DFT results

ScCuOS (space group P4/nmm) by LAK (remark: doubtful: it includes the strain energy of another functional's geometry) → E_f -2.10 eV per atom
defect chalcopyrite HgAl2Se4 by DFT (PBEsol) → E_f -0.67 eV per atom